[optB86b-vdW] ordered Mo0.5W0.5N2 in Pmm2, no. 25: alloy formation enthalpy from the P-6m2 parent compounds MoN2 and WN2 = -0.670 meV/atom